Calculated properties

## rhombohedral KNbO3 (space group R3m), +1.6% (0001) biaxial strain
r2SCAN meta-GGA results
frequency of the lowest Γ-point optical mode (negative values denote imaginary frequencies): 171.9 cm-1

## MnCo2 (space group P-3m1), 2.5 GPa
PW91 results
frequency of the lowest Γ-point optical mode (negative values denote imaginary frequencies): 137.6 cm-1